First-principles data

Formula, System, Functional, Remark, Energy of the unreacted molecule adjacent to the bond vs. the isolated molecule and guest-free glass [eV]
non-crystalline Hf2Si2O5N2, "reaction Si-N + HBr → Si-Br + H-N of one molecule with one Si-N bond, at one Si–N bond (1.78 Å) chosen for its low-lying transition state, where the attacked Si has 2 O and 2 N neighbors and the leaving N has 1 Si and 3 Hf, at 98°, 112° and 136° to the bond", rev-vdW-DF2 on r²SCAN+rVV10 geometries, not checked against measurements; a learned potential made the glass; other bonds change too; the search is unsure in glasses with a metal, 0.55
non-crystalline GeS2, "reaction Ge-S + HCl → Ge-Cl + H-S of one molecule with one Ge-S bond, at a typical Ge–S–Ge linkage of 98°, breaking bond 2.21 Å, target Ge bonded to 4 S, leaving S to 2 Ge", PBE0-D3(BJ) on r²SCAN+rVV10 geometries, not checked against measurements; a learned potential made the glass, 0.16
amorphous Y2O3, "reaction Y-O + NH3 → Y-NH2 + H-O of one molecule with one Y-O bond, at one 2.44 Å bond picked as typical, with the attacked Y bonded to 6 O, and the leaving O to 4 Y at angles of 100°, 106° and 142° to the bond", rev-vdW-DF2 on r²SCAN+rVV10 geometries, not checked against measurements; a learned potential made the glass; other bonds change too; the search is unsure in glasses with a metal; counted from a lower form of the glass, 0.14
non-crystalline As2Se3, "reaction As-Se + HF → As-F + H-Se of one molecule with one As-Se bond, at a typical As–Se–As linkage of 94°, breaking bond 2.41 Å, target As bonded to 3 Se, leaving Se to 2 As", rev-vdW-DF2 on r²SCAN+rVV10 geometries, not checked against measurements; a learned potential made the glass, -0.40